{"compound": "ScFe₄Si₂", "space_group": "No. 136", "method": "mTASK", "magnetization M [μB per atom]": 1.3}
{"compound": "VNbO₄", "space_group": "No. 15", "system": "(0 1 0) slab, film thickness 10.0 Å", "method": "HSE12", "magnetization M [μB per atom]": 0.3}
{"compound": "Fe3Pt5CoNi", "space_group": "Pm", "method": "r²SCAN", "magnetization M [μB per atom]": 1.5}
{"compound": "Mn2Bi3", "system": "(0001) film, about 9 Å thick, with Cr for the outermost Mn", "method": "HSE03", "magnetization M [μB per atom]": 1.5}
{"compound": "Fe₂Co", "space_group": "No. 164", "method": "MS0", "magnetization M [μB per atom]": 2.3}
{"compound": "Co₄FeNi₃", "space_group": "No. 187", "method": "PBEsol", "magnetization M [μB per atom]": 1.3}
{"compound": "K₂VBr₆", "space_group": "No. 225", "system": "(1 1 1) slab, film thickness 17.6 Å", "method": "HISS", "magnetization M [μB per atom]": 0.1}
{"compound": "MnFe₅Al₆", "space_group": "No. 65", "system": "(0 1 0) slab, film thickness 6.1 Å", "method": "HSE06", "magnetization M [μB per atom]": 1.3}
{"compound": "MnPt₂Se₆", "space_group": "No. 12", "method": "HSEsol", "magnetization M [μB per atom]": 0.3}
{"compound": "ZrNbMn4", "space_group": "P-3m1", "system": "(10-10) surface, 4.2 Å film", "method": "r²SCAN", "magnetization M [μB per atom]": 2.2}
{"compound": "Ca₃CrN₃", "space_group": "No. 63", "system": "(0 0 1) slab, film thickness 12.5 Å", "method": "MS-B86bl", "remark": "doubtful", "magnetization M [μB per atom]": 0.1}
{"compound": "Eu₂NiCuAl₄", "space_group": "No. 6", "method": "r²SCAN", "magnetization M [μB per atom]": 1.8}